crystal	case	method	remark	result
pair of neutral Sn and Hf atoms in vacuum	b = 0 trajectory on the lowest electronic state found, as a function of relative translational energy	scalar-relativistic ωB97M-V	not checked against measurements; lacks spin-orbit coupling, which matters here	closest-approach distance at 1 eV 2.091 Å; closest-approach distance at 3 eV 1.982 Å; closest-approach distance at 10 eV 1.778 Å; closest-approach distance at 30 eV 1.533 Å; closest-approach distance at 100 eV 1.240 Å
pair of neutral Cr and Hf atoms in vacuum	b = 0 trajectory on the lowest electronic state found, as a function of relative translational energy	scalar-relativistic CCSD(T)	not checked against measurements; lacks spin-orbit coupling, which matters here; less sure, as one determinant describes the pair poorly	closest-approach distance at 1 eV 1.731 Å; closest-approach distance at 3 eV 1.622 Å; closest-approach distance at 10 eV 1.447 Å
pair of neutral Al and Xe atoms in vacuum	b = 0 trajectory on the lowest electronic state found, as a function of relative translational energy	scalar-relativistic Hartree-Fock	not checked against measurements	closest-approach distance at 1 eV 2.663 Å; closest-approach distance at 3 eV 2.229 Å; closest-approach distance at 10 eV 1.815 Å; closest-approach distance at 30 eV 1.469 Å; closest-approach distance at 100 eV 1.090 Å; closest-approach distance at 300 eV 0.806 Å
pair of neutral Br and Rb atoms in vacuum	b = 0 trajectory on the lowest electronic state found, as a function of relative translational energy	scalar-relativistic CCSD(T)	not checked against measurements	closest-approach distance at 1000 eV 0.622 Å
pair of neutral Cl and Sb atoms in vacuum	b = 0 trajectory on the lowest electronic state found, as a function of relative translational energy	scalar-relativistic PBE0	not checked against measurements	closest-approach distance at 1000 eV 0.586 Å; closest-approach distance at 3000 eV 0.3946 Å
pair of neutral Sn and W atoms in vacuum	b = 0 trajectory on the lowest electronic state found, as a function of relative translational energy	scalar-relativistic ωB97M-V	not checked against measurements	closest-approach distance at 300 eV 0.986 Å; closest-approach distance at 1000 eV 0.741 Å; closest-approach distance at 3000 eV 0.546 Å
pair of neutral Mo and Re atoms in vacuum	b = 0 trajectory on the lowest electronic state found, as a function of relative translational energy	scalar-relativistic LDA	not checked against measurements; lacks spin-orbit coupling, which matters here	closest-approach distance at 1 eV 1.602 Å; closest-approach distance at 3 eV 1.566 Å; closest-approach distance at 10 eV 1.481 Å; closest-approach distance at 30 eV 1.345 Å; closest-approach distance at 100 eV 1.144 Å
an isolated pair of neutral H and Pd atoms	lowest electronic state found, head-on collision, by centre-of-mass energy	scalar-relativistic ωB97M-V	not checked against measurements	closest-approach distance at 1 eV 1.097 Å; closest-approach distance at 3 eV 1.022 Å; closest-approach distance at 10 eV 0.876 Å; closest-approach distance at 30 eV 0.702 Å; closest-approach distance at 100 eV 0.508 Å; closest-approach distance at 300 eV 0.3448 Å
pair of neutral Si and Pd atoms in vacuum	b = 0 trajectory on the lowest electronic state found, as a function of relative translational energy	scalar-relativistic ωB97M-V	not checked against measurements	closest-approach distance at 1 eV 1.651 Å; closest-approach distance at 3 eV 1.579 Å; closest-approach distance at 10 eV 1.430 Å; closest-approach distance at 30 eV 1.235 Å; closest-approach distance at 100 eV 0.998 Å; closest-approach distance at 300 eV 0.771 Å
an isolated pair of neutral Sc and Cr atoms	lowest electronic state found, head-on collision, by centre-of-mass energy	scalar-relativistic MP2	not checked against measurements	closest-approach distance at 100 eV 0.897 Å; closest-approach distance at 300 eV 0.692 Å; closest-approach distance at 1000 eV 0.4946 Å; closest-approach distance at 3000 eV 0.331 Å
pair of neutral Sn and Pb atoms in vacuum	b = 0 trajectory on the lowest electronic state found, as a function of relative translational energy	scalar-relativistic ωB97M-V	not checked against measurements; lacks spin-orbit coupling, which matters here	closest-approach distance at 1 eV 2.133 Å; closest-approach distance at 3 eV 2.017 Å; closest-approach distance at 10 eV 1.803 Å; closest-approach distance at 30 eV 1.563 Å; closest-approach distance at 100 eV 1.286 Å
pair of neutral Ca and Lu atoms in vacuum	b = 0 trajectory on the lowest electronic state found, as a function of relative translational energy	scalar-relativistic PBE0	not checked against measurements	closest-approach distance at 1 eV 2.392 Å; closest-approach distance at 3 eV 2.074 Å; closest-approach distance at 10 eV 1.700 Å; closest-approach distance at 30 eV 1.390 Å; closest-approach distance at 100 eV 1.079 Å; closest-approach distance at 300 eV 0.834 Å
pair of neutral Ca and Ba atoms in vacuum	b = 0 trajectory on the lowest electronic state found, as a function of relative translational energy	scalar-relativistic MP2	not checked against measurements; the basis may hold a barely bound electron too tightly	closest-approach distance at 1000 eV 0.611 Å
pair of neutral Ga and Rh atoms in vacuum	b = 0 trajectory on the lowest electronic state found, as a function of relative translational energy	scalar-relativistic Hartree-Fock	not checked against measurements	closest-approach distance at 3 eV 1.826 Å; closest-approach distance at 10 eV 1.595 Å; closest-approach distance at 30 eV 1.361 Å; closest-approach distance at 100 eV 1.095 Å; closest-approach distance at 300 eV 0.850 Å; closest-approach distance at 1000 eV 0.618 Å
pair of neutral Be and Se atoms in vacuum	b = 0 trajectory on the lowest electronic state found, as a function of relative translational energy	scalar-relativistic Hartree-Fock	not checked against measurements	closest-approach distance at 1000 eV 0.3192 Å; closest-approach distance at 3000 eV 0.1903 Å
pair of neutral Ne and Ba atoms in vacuum	b = 0 trajectory on the lowest electronic state found, as a function of relative translational energy	scalar-relativistic LDA	not checked against measurements; the basis may hold a barely bound electron too tightly	closest-approach distance at 3000 eV 0.3393 Å